Computed values

Tl2SnTe (I-42d)
functional: GGA-PBEsol
remark: without LO-TO splitting
highest-frequency Γ mode without LO–TO splitting: 156 cm^-1

CdLa3Y2 (P4/mmm)
functional: GGA-PBEsol
remark: without LO-TO splitting
highest-frequency Γ mode without LO–TO splitting: 119 cm^-1

tetragonal Pt5SiAs (P4/mmm, #123)
functional: MACE-MPA-0 (machine-learned potential)
remark: without LO-TO splitting
highest-frequency Γ mode without LO–TO splitting: 244 cm^-1

Ga4AlAs3N2 (C2), at 4 GPa
functional: r²SCAN
remark: without LO-TO splitting
highest-frequency Γ mode without LO–TO splitting: 621 cm^-1

GaBP2 (P3m1)
functional: PET-OMat-S (machine-learned potential)
remark: without LO-TO splitting
highest-frequency Γ mode without LO–TO splitting: 716 cm^-1

orthorhombic Hg3Ag (Cmmm, #65)
functional: SOGGA
remark: without LO-TO splitting
highest-frequency Γ mode without LO–TO splitting: 133 cm^-1

rhombohedral Na2Li2CaP2 (R-3m, #166)
functional: GGA-PBEsol
remark: without LO-TO splitting
highest-frequency Γ mode without LO–TO splitting: 411 cm^-1

monoclinic MgMoSe4 (P2/c, #13)
functional: PET-OMat-S (machine-learned potential)
remark: without LO-TO splitting
highest-frequency Γ mode without LO–TO splitting: 259 cm^-1